DFT results

Within r2SCAN+rVV10, antipolar orthorhombic (Pbca) ZrO2 with Te on 12.5% of the cation sites (stress-free, one quasi-random Zr28Te4O64 cell) is found to have an effective coordination number of tellurium of 4.6, a d_mean(Te), bond length of 2.074 Å, an effective coordination number of zirconium of 6.8, a d_mean(Zr), bond length of 2.154 Å, an effective coordination number of oxygen of 3.3 and a d_mean(O), bond length of 2.146 Å.

P42/nmc tetragonal ZrO2 containing 3.12% tellurium on the metal sites (no applied stress, one SQS realization with cell contents Zr31TeO64) was studied in r2SCAN+rVV10, where its effective coordination number of tellurium equals 4.8, its d_mean(Te), bond length equals 2.084 Å, its effective coordination number of zirconium equals 6.6, its d_mean(Zr), bond length equals 2.154 Å, its effective coordination number of oxygen equals 3.3 and its d_mean(O), bond length equals 2.152 Å.

antipolar orthorhombic (Pbca) HfO2 with Te on 12.5% of the cation sites (stress-free, one quasi-random Hf28Te4O64 cell) was studied in r2SCAN+rVV10, where its effective coordination number of tellurium equals 4.9, its d_mean(Te), bond length equals 2.098 Å, its effective coordination number of hafnium equals 6.9, its d_mean(Hf), bond length equals 2.139 Å, its effective coordination number of oxygen equals 3.3 and its d_mean(O), bond length equals 2.134 Å.

Within r2SCAN+rVV10, tellurium-doped HfO2, monoclinic P21/c polymorph, 3.12% cation-site doping (no applied stress, one SQS realization with cell contents Hf31TeO64) is found to have an effective coordination number of tellurium of 4.3, a d_mean(Te), bond length of 2.043 Å, an effective coordination number of hafnium of 6.7, a d_mean(Hf), bond length of 2.127 Å, an effective coordination number of oxygen of 3.4 and a d_mean(O), bond length of 2.127 Å.